Calculated properties

Calculations on Mo1 O5 W1 (Amm2, No. 38) with PET-OMat-S (machine-learned potential) yield a lowest ω_opt(Γ) (< 0 if imaginary) of 80.13 cm⁻¹.
With WC, we obtain for Br1 I1 Na2 (Imma, No. 74) (remark: doubtful: it includes the strain energy of another functional's geometry) a total-energy difference E − E(ordered R3̄m) of 6.516 meV per atom.